Computed values

Within transition-state theory on r2SCAN+rVV10 (no better than guessing on published processes), the initial uptake of bis(cyclopentadienyl)dihydridomolybdenum with no inhibitor on bare Co(0001) versus amorphous SiO2 with 4.1 OH per nm² (precursor at 10 Pa) (remark: this method missed its lab check on sticking probabilities; first steps on ideal surfaces, not a film's selectivity; one patch of a glass that a learned potential made; the slab has a lower form; this approach missed its lab check on selectivity; uptake on Co(0001) may be too high; uptake on SiO2 may be too high) is found to have a log10 of the uptake rate on Co(0001) over that on SiO2 (350 °C) of 6.5.